At the PBEsol on HSE06 geometries level, a nearest-neighbor Sc_Ga–Mn_Ga pair in alpha-gallium mononitride (charge +1, spin 3/2, about Cs symmetry, nucleus: Ga with 4 N at 1.93 to 1.98 Å, 3.25 Å from the atom with the most spin, mean of 2 alike) (remark: the sign means little, as η is near 1) shows a nuclear quadrupole coupling constant (NQCC) of gallium-69 of 8.64 MHz.